Ba$_6$PS$_2$At$_3$ (C2/m) | r²SCAN+rVV10 | volume 38.8 Å³/atom
LaCe3Se4 (Cmmm) | r²SCAN+rVV10 | volume 27.4 Å³/atom
Au$_3$SnSb (P2$_1$/m) | r²SCAN+rVV10 | volume 23.9 Å³/atom
TiCu$_5$Zn$_4$ (P4/mmm) | r²SCAN | volume 12.8 Å³/atom